DFT results

| Compound | Symmetry | Case | Method | Remark | Result |
|---|---|---|---|---|---|
| near-interface V_O for SiO2 on polar 4H-SiC faces, model 3 | - | 0.8 Å into the amorphous SiO2 from interface 1, the Si face, (0001), of 4H-SiC against SiO2 | r2SCAN | one site in one model; one charge is only metastable; the same calculation in HSE06 missed its lab check | thermodynamic charge-state transition energy (+2/0) measured from the valence band top of 4H-SiC -0.62 eV; thermodynamic charge-state transition energy (+1/0) measured from the valence band top of 4H-SiC -1.39 eV |
| rock-salt MgO with 1 Zn for Mg in 16 formula units | - | stress-free, space group Im-3m, pseudocubic axes a ≤ b ≤ c, single domain at 0 K and fixed strain | LDA | the same calculation in r2SCAN+rVV10 missed its lab check; r2SCAN+rVV10 misses the rise in permittivity seen in real (Be,Mg)O films | mean zero-frequency dielectric permittivity ε(0) 9.97; static dielectric constant along a 9.97; b-axis static dielectric constant 9.97; static dielectric constant along c 9.97 |
| interstitial Cl in amorphous In-Ga oxide (In:Ga = 3:1) | - | charge -1, as a chloride ion, with Cl bonded to In at 2.63 Å, In at 2.63 Å, In at 2.75 Å, In at 2.85 Å | r2SCAN | a learned potential made the glass | highest harmonic wavenumber of the defect with the host atoms frozen 242 cm-1; QTAIM charge of that Cl atom -0.67 e |
| bare Au(111) | - | reaction H2 → H* + H* (dissociative adsorption), 1.16 nm² cell | transition-state theory on r2SCAN+rVV10 | this method missed its lab check on barriers | log10 of the gas-surface reaction rate in s⁻¹ per free site at a reactant gas pressure of 1 Torr and 100 °C -5.5; log10 of the gas-surface reaction rate in s⁻¹ per free site at a reactant gas pressure of 1 Torr and 200 °C -3.4; log10 of the gas-surface reaction rate in s⁻¹ per free site at a reactant gas pressure of 1 Torr and 300 °C -2.0; log10 of the gas-surface reaction rate in s⁻¹ per free site at a reactant gas pressure of 1 Torr and 400 °C -1.1 |
| β-Si3N4(0001) with 6.0 NH2 and 6.0 NH per nm² | - | band of the rock of NH2 bonded to Si (one mode per cell) at the reacting site after the step N-HfCl2(NH2)* + NH3 → N-HfCl(NH2)2* + HCl (earlier: HfCl4 binds at N-H and loses Cl as HCl, then NH3 replaces the grafted group's Cl with NH2, releasing HCl), 1.5 nm² cell | PBEsol | such values missed their lab check in r2SCAN+rVV10; the product may have lower forms; less sure, as it couples to atoms that were held | harmonic frequency 921 cm-1 |
| Cl at the coherent Σ3 (112)[1-10] twin STGB of W (bcc) | - | substituting for W, 1.36 solute atoms per nm² | PBEsol + Landauer transport | the same calculation in r2SCAN missed its lab check on pure metals' clean boundaries; may not be converged | ΔγGB (specific resistance change from the clean GB) 0.206 fΩ m²; specific resistance 1.17 fΩ m²; 1 − T̄ (T̄ = mean electron transmission probability) 51.9 %; ballistic Landauer conductance per unit area 0.4435 ×10¹⁵ S/m² |
| Rh(111) (clean) | - | band of the skeletal bend at CH bonded to two C and Rh (mixed with the skeletal bend at Rh bonded to two C and 9 Rh; bend of CH bonded to two C and Rh; the highest in wavenumber of 3 such; one mode per cell) at the reacting site after the step RuCp2 → Ru(C5H5)* + C5H5*, 1.0 nm² cell | rev-vdW-DF2 | such values missed their lab check in r2SCAN+rVV10; the product may have lower forms | harmonic frequency 748 cm-1 |
| diamond-cubic Ge | Fd-3m | Ir on Ge's site, charge -1, no free-carrier scattering, 1e20 defects/cm³ | r2SCAN + T-matrix and Boltzmann transport | this method missed its lab check on dopants that give free carriers; rough, as its electronic state depends on the k-points | relative reduction in κph (300 K) 67 %; defect contribution to the thermal resistivity at 300 K 33 m K/kW |
| wurtzite GaN containing 33.3 at.% gadolinium relative to total cations | - | (0001) film at +1% biaxial strain, one quasi-random Ga32Gd16N48 cell, uniform polarization reversal through the layered hexagonal structure | HSE06 on r2SCAN+rVV10 geometries | 4f levels left out | calculated electronic band gap (at the transition state) 2.36 eV |
| tetragonal MoSi2 | No. 139 | substrate-free layer, 1.19 nm thick, parallel to the (101) plane, 12 atomic layers, both faces Si-terminated and cut 0.99 Å above the next Mo layer, with 7.4 F atoms/nm² adsorbed in an ordered layer on the top face | r2SCAN | - | relaxed interlayer distance between layers 1 and 2 from the top 0.814 Å; relaxed interlayer distance between layers 2 and 3 from the top 0.968 Å; relaxed interlayer distance between layers 3 and 4 from the top 0.950 Å |
| amorphous mixed oxide of indium, gallium and zinc in the atomic proportions 10:1:1 | - | In atom (neighbours O at 2.00, 2.08, 2.09, 2.15 and 2.59 Å; nearest metal Zn at 3.06 Å; 3.72 Å from the defect) at an O vacancy (charge +1; the missing O was bonded to 3 In; nearest metals In at 2.2 Å, In at 2.3 Å, In at 2.8 Å, Zn at 3.6 Å and In at 3.7 Å) | LAK on r2SCAN geometries | a learned potential made the glass; it may ionize in a larger cell; this form is never the stable one in HSE06 | s-projected atomic spin population (PAW sphere) 0.002 electrons; p component of the local spin magnetization in the PAW sphere -0.001 electrons; on-site d spin population (PAW sphere) 0.000 electrons |
| cubic CoAl | No. 221 | under a constant hydrostatic tension of 2 GPa, in tension along [111], other stresses relaxed, stress and strain counted from the hydrostatic state | PBEsol | - | true stress at 15% tensile strain 26.2 GPa; true stress at 17.5% tensile strain 27.2 GPa; true stress at 20% tensile strain 27.8 GPa; true stress at 22.5% tensile strain 28.2 GPa; true stress at 25% tensile strain 28.3 GPa; true stress at 27.5% tensile strain 28.1 GPa |
| β-Ga2O3 | C2/m | Mg on Ga's site next to S on O's site, charge +3, on the O site with 3 Ga at 1.84 to 1.94 Å and the Ga site with 6 O at 1.94 to 2.07 Å, atom: O with 1 S at 1.61 Å, 1 Ga at 1.94 Å and 1 Mg at 2.20 Å, 1.6 Å from the defect | HSE06 ΔSCF on r2SCAN geometries | such values missed their lab check | O 1s binding energy shift with respect to the corresponding site in the pristine bulk 3.15 eV; O 1s core-level binding energy shift relative to the average over O sites in the perfect crystal 2.92 eV |
| NaCl-type CaO with 2 Mg substituted for Ca per 16 formula units | - | one quasi-random cell, stress-free, space group Fmmm, pseudocubic axes a ≤ b ≤ c | PBEsol on r2SCAN+rVV10 geometries | not checked against measurements | average Born effective charge of O along the a axis -2.33 e; average Born effective charge of O along the b axis -2.33 e; mean Born effective charge Z*cc of O -2.33 e |
| non-crystalline Ga-Zn oxide of metal composition Ga:Zn = 2:1 | - | O atom (of a hydroxyl; neighbours Ga at 1.94 Å (which has 4 O), Zn at 2.11 Å (4 O), Zn at 2.14 Å (4 O); H at 0.974 Å; 0.97 Å from the defect) at interstitial H (charge +1; as a hydroxyl; nearest metals Ga at 2.4 Å, Zn at 2.5 Å, Zn at 2.6 Å, Ga at 2.8 Å and Ga at 3.1 Å) | r2SCAN | not checked against measurements; a learned potential made the glass; without the cell's charged background, about 0.2 eV higher per unit of positive charge; with the core hole its sign may differ | initial-state O 1s core-level shift (CLS) from the mean O binding energy in the defect-free film 1.84 eV; initial-state oxygen 1s core-electron binding energy minus that of the same atom without the defect 2.26 eV |
| initially unpassivated InP(110) with iodine adsorbed to an areal density of 8.2 atoms/nm² | - | reaction 1/2 I2(g) → I(surface), 1.47 nm² cell | HSE06//r2SCAN+rVV10 | r2SCAN+rVV10 missed its lab check on metals; a rebuilt layer, which a real surface needn't reach | mean reaction energy between zero coverage and this coverage -0.95 eV; average reaction energy from 5.4 per nm² to this coverage -0.63 eV |
| a free-standing (011) film of 8 cation layers cut from non-polar orthorhombic (Pbcn) Hf0.5Zr0.5O2 | - | indexed on a 4.9 × 5.7 × 5.2 Å cell, Hf and Zr in alternate planes, with 2 H2O taken up on each face per 38 Å² cell | PBEsol on r2SCAN+rVV10 geometries | the same calculation in r2SCAN+rVV10 missed its lab check; it may have no barrier to the lower form; only metastable | γ_surf (mean of both faces, relative to the crystal and free H2O at 0 K) 0.30 J m⁻²; adsorption energy per H2O relative to the bare film (negative if favorable) -1.525 eV |
| V2AlC | P63/mmc | B trapped at a vacancy of Al | r2SCAN | not checked against measurements | log₁₀ cv for 50% B trapping at 100 °C (cv in vacancies per host atom) -37.3; log₁₀ cv for 50% B trapping at 400 °C (cv in vacancies per host atom) -21.4; log₁₀ cv for 50% B trapping at 800 °C (cv in vacancies per host atom) -14.1 |
| parallel bilayer of boron phosphide sliding from Ab Bc to Ab Ca stacking | - | sites lettered from the bottom, anions in capitals | rev-vdW-DF2 | not checked against measurements | a (fixed at the monolayer value) 3.210 Å; change in the electrostatic potential step (top vacuum minus bottom vacuum) -309.4 mV; switchable vertical polarization in 2D (half the absolute difference in areal dipole density between the two states) 1.370 pC/m; peak interlayer shear stress τ_max 318 MPa; C11 (2D, monolayer) 146.0 N/m; C12 (2D, monolayer) 39.1 N/m |
| monoclinic HfO2 | No. 14 | complex of a Sn atom occupying a Hf lattice site and a Si atom occupying a Hf lattice site, in its lowest form at each charge | HSE06 | not checked against measurements | P_min (q = 0), lowest principal value of the elastic dipole tensor Pij (P > 0 for expansion) -8.8 eV; intermediate eigenvalue of the elastic dipole tensor in charge state 0 (positive for lattice expansion) 0.3 eV; elastic dipole tensor, max. principal value (q = 0, > 0 for expansion) 12.6 eV |
| reaction Ru(PhEt)(chd)* → Ru(cyclo[CH2CHCHCHCHCH])(PhEt)* + H* on Ru(10-15) precovered with 5.9 O per nm² | - | 1.69 nm² cell, PhEt: ethylbenzene, chd: 1,3-cyclohexadiene | r2SCAN+rVV10//rev-vdW-DF2 | the same calculation in rev-vdW-DF2 missed its lab check on clean surfaces' barriers; a bond is so stretched that an adsorbate may be little more than its pieces; the layer rearranges into a higher form than its reference, and a lower one may exist; the search may have missed a lower arrangement of the layer | forward barrier Ea,fwd, referenced to the adsorbed reactant 0.28 eV |
| H migration in bulk Cu | - | - | r2SCAN+rVV10 | the same calculation in r2SCAN missed its lab check | energy barrier for interstitial H migration 0.38 eV |
| cubic CoSi2 | No. 225 | migration of the P interstitial, at rest P takes a site of Co and pushes that atom out, under 1 bar each of PH3 and H2, as if the solution stayed dilute and no compound formed | r2SCAN+rVV10 + harmonic transition-state theory on rescaled r2SCAN geometries and vibrations | not checked against measurements; reaching this path from the most stable site may cost more | log10 permeability in atoms/(m·s) at 100 °C -27.3; log10 permeability in atoms/(m·s) at 400 °C -4.7; log10 permeability in atoms/(m·s) at 800 °C 6.0 |
| scission of the silicon–oxygen bond of Si(OH)3-OCH3, a cluster model of deposited SiO2, by H3PO4 in water | - | 3 further explicit waters, etchant at 1 mol/L, associative path | ωB97M-V/SMD//B3LYP-D4 | this method missed its lab check; in ωB97M-V/SMD it lies below a neighboring minimum, so is no barrier from that side | Gibbs free energy of the first transition state (Si-O bond formation) relative to the separated reactants at 25 °C 50.6 kJ mol⁻¹; relative Gibbs energy of TS3 (Si-O scission, 25 °C, separated reactants = 0) 47.8 kJ mol⁻¹ |
| HfO2/SiO2 gate stack on Si0.75Ge0.25(001) biaxially strained to Si | - | Si atom (bonded to 1 H at 1.48 Å, 2 Si at 2.32 to 2.33 Å and 1 Ge at 2.38 Å; bonded to the added H; 1.6 Å into the Si0.75Ge0.25 from the Si0.75Ge0.25/SiO2 interface at the channel's upper face) at a Si vacancy with added 2 H (charge -1; spin moment 1 μB; 2.5 Å into the Si0.75Ge0.25 from the Si0.75Ge0.25/SiO2 interface at the channel's upper face) in a stack | HSE06 | one small model of the interface; the alloy is an ordered stand-in | q_Si (IAO, ground state) 0.04 e |
| a-Al2O3/a-InGa3Zn2O8 stack | - | O vacancy with added N (charge +5; 5.0 Å into the amorphous Al2O3 from the interface; nearest its centre are N at 0.0 Å, O at 1.2 Å and O at 1.3 Å) in a stack | PBEsol on HSE06 geometries | atoms' shifts narrowly missed their lab check; one small model of the interface; includes a wider rearrangement of the stack; atoms move off their sites | initial-state O 1s XPS shift produced by the defect at a single atomic site 2.8 Å from its center 0.57 eV; initial-state O 1s XPS shift produced by the defect at a single atomic site 3.0 Å from its center 1.03 eV; initial-state Al 2p XPS shift produced by the defect at a single atomic site 3.1 Å from its center 0.96 eV; initial-state O 1s XPS shift produced by the defect at a single atomic site 3.2 Å from its center 3.39 eV; initial-state ΔBE(O 1s) due to the defect (single atom, lower ΔBE of 2 site types 3.3 Å from defect center) 1.41 eV; initial-state contribution to the defect-induced O 1s binding-energy shift ΔEB of an individual atom 3.3 Å from the defect center (algebraically higher of 2 distinct shifts at that distance) 1.65 eV |
| fluorinated (111) surface of cubic bixbyite In2O3, 3.4 F atoms/nm² | - | ligand transfer F* + SiCl3(CH3) → Cl* + SiFCl2(CH3), which hands Cl to a top In atom (originally bonded to 3 O and 3 F), 1.78 nm² cell | r2SCAN+rVV10 | the reagent may bind far more strongly at the surface's O | change in zero-point energy from the adsorbed state to the transition state 0.01 eV; ΔZPE of adsorption before reaction 0.02 eV |
| amorphous mixed oxide of indium, gallium and zinc in the atomic proportions 1:2:1 | - | Ga atom (bonded to 4 O; 2.47 Å from the defect) at an O vacancy holding two H (charge +2; as one H on metal and a hydroxyl; the missing O was bonded to 1 In, 1 Ga and 1 Zn; nearest metals Zn at 1.9 Å, Ga at 2.1 Å, In at 2.9 Å, Ga at 3.3 Å and Ga at 3.3 Å) | HSE06 on r2SCAN geometries | such values missed their lab check; a learned potential made the glass | ⁷¹Ga NMR quadrupolar coupling parameter C_Q -22.5 MHz |
| near-interface O dangling bond (one Si back-bond) for SiO2 on Si0.75Ge0.25(110) biaxially strained to the Si lattice constant | - | 5.7 Å into the amorphous SiO2 from interface 1, total charge 0, reaction: O-H + H′2 → O-H′ + HH′ | r2SCAN + transition-state theory with a kT/h prefactor | one path at one site in one model; the same calculation in HSE06 missed its lab check | base-10 logarithm of the zero-point-corrected forward rate in s⁻¹ at 125 °C -21.1; base-10 logarithm of the zero-point-corrected forward rate in s⁻¹ at 400 °C -6.9; decadic logarithm of the ZPVE-corrected rate constant of the reverse reaction in s⁻¹ at 125 °C -21.1; decadic logarithm of the ZPVE-corrected rate constant of the reverse reaction in s⁻¹ at 400 °C -6.9 |
| perovskite cell of 8 CaTiO3 units with co-substitution of 1 Ca by Sr and 1 Ti by Zr | - | one quasi-random cell, stress-free, space group P1, pseudocubic axes a ≤ b ≤ c, single domain at 0 K and fixed strain | LDA | the same calculation in r2SCAN+rVV10 missed its lab check; the perovskite cell's tilts and polarity may come from its cation order; the cell is polar, so this may be a frozen ferroelectric's response; r2SCAN+rVV10 overestimates undoped CaTiO3's permittivity | effective k value along a over ±1 MV/cm 143; field-induced polarization along a at 1 MV/cm (stiffer sense) 12.55 μC cm⁻²; energy-storage density W at E = 1 MV/cm (E ∥ a, stiffer sense) 5.25 J/cm³; a-axis polarisation induced by a field of 1 MV/cm in the more polarisable sense 12.68 μC cm⁻²; energy storage density at 1 MV/cm along the a axis, in the softer sense 4.66 J/cm³ |
| amorphous mixed oxide of indium, gallium and zinc in the atomic proportions 1:3:6 | - | metal atom (of those within 4 Å) whose 1s level changes most at interstitial H (charge +1) | HSE06 on r2SCAN geometries | such values missed their lab check; a learned potential made the glass; some sites aren't minima in HSE06; some sites include a lasting rearrangement of the glass | size of the quadrupole coupling C_Q of ⁶⁷Zn, mean over the 3 sites where it's bonded to 5 O 15.9 MHz |
| NaCl-type SrO with 1 Mg substituted for Sr per 16 formula units | - | stress-free, space group R3m, pseudocubic axes a ≤ b ≤ c, single domain at 0 K and fixed strain | r2SCAN+rVV10 with PBEsol's Born charges and ε∞ | this method missed its lab check | mean zero-frequency dielectric permittivity ε(0) 16.4; static dielectric constant along a 16.4; b-axis static dielectric constant 16.4; static dielectric constant along c 16.4 |